First-principles data

ZrO₂ (polar orthorhombic, No. 29) doped with La on 3.12% of cation sites and Cl on 1.56% of anion sites, stress-free, one quasi-random Zr31LaO63Cl cell by r2SCAN+rVV10 => effective CN of Cl 3.1, mean bond length around Cl 2.502 angstrom